Simulation summary

Crystal & Method & Remark & Barrier to pass through the sheet from its deepest physisorption well [eV] \\
\hline
one H2S molecule on free-standing single-layer graphene with one N-substituted nanopore (six C atoms of one ring removed, 6 edge C → N) & RPBE-D3(0) on r²SCAN+rVV10 geometries & r2SCAN+rVV10 missed its lab check on the few such cases measured; assumes that the spin changes freely; the molecule can also react with the sheet; partly strain, at r2SCAN+rVV10's lattice constant & 1.37 \\